LAK on r²SCAN geometries gives an O atom (bonded to 1 In, 1 Ga and 2 Zn; 2.88 Å from the defect) at an O vacancy holding two H (charge +2; as one H on metal and a hydroxyl; the missing O was bonded to 2 In, 1 Ga and 1 Zn; nearest metals Ga at 1.9 Å, Zn at 2.1 Å, In at 2.3 Å, In at 2.5 Å and Zn at 3.3 Å) in non-crystalline InGaZnO4 formed by cooling at 3 kelvin per picosecond (remark: such values missed their lab check; a learned potential made the glass) a quadrupole coupling C_Q of ¹⁷O of 1.69 MHz.